{"formula": "PtGaSi (100)", "sg": "P4/nmm", "case": "10.3 Å film", "xc": "rev-vdW-DF2", "vacuum work function [eV]": 4.88}
{"formula": "Ag3InGa3 (0001)", "sg": "P6_3/mmc", "case": "11.9 Å film", "xc": "PBEsol", "calculated band gap [eV]": 0.00}